| formula | space group | case | theory | result |
|---|---|---|---|---|
| Co3Pd2 | P4/mmm | - | r2SCAN+rVV10 | volume 12.5 Å³/atom |
| Y2Cr2C3 | C2/m, #12 | (001)-plane biaxial strain: -2% | DFT-PBEsol | volume 12.8 Å³/atom |
| In2B3AsSb4 | R3m, #160 | - | DFT-HSE06 | theoretical band gap 0.00 eV |
| ScHSSe | Cmc21, #36 | (010)-plane biaxial strain: +1% | HSE06+D3(BJ) | theoretical smallest direct gap 2.558 eV; hole mass (harmonic mean over directions) 0.515 m_e; median energy of the optical transitions 6.096 eV |